{"compound": "conversion of adsorbed Ir(acac)3 into adsorbed Ir(CH3C(O)CC(CH3)O)(acac)2 plus adsorbed H on Ir(111) covered beforehand with 3.1 C2H5 per nm²", "system": "1.61 nm² cell, acac: acetylacetonate", "method": "harmonic transition-state theory on r²SCAN+rVV10//rev-vdW-DF2", "remark": "the same calculation in rev-vdW-DF2 missed its lab check on clean surfaces' barriers; the barrier may be too high, as the path starts above the reactants' lowest state; any barrier to entering the layer is left out; may be too fast, as any rise to the separated fragments isn't counted", "log10 of the probability of reaction per impinging gas molecule at 300 °C, provided the layer does not block it": 0.0}
{"compound": "Si3H8* → SiH3SiH2SiH2* + H* step on CsCl-type RuSi(110) with Ru/Si termination and a tmm precoverage of 2.1 nm⁻²", "system": "0.97 nm² cell, tmm: trimethylenemethane", "method": "harmonic transition-state theory on r²SCAN+rVV10//rev-vdW-DF2", "remark": "the same calculation in rev-vdW-DF2 missed its lab check on clean surfaces' barriers", "log10 of the probability of reaction per impinging gas molecule at 300 °C, provided the layer does not block it": 0.0}